DFT results

r²SCAN predicts that CoRhPt [P3m1] has an atomic volume of 13.6 Å3/atom.